DFT results

compound, space group, case, method, E − E(P31c) [meV/atom]
β-Si3N4, P63/m, started as P63, PBE, -0.26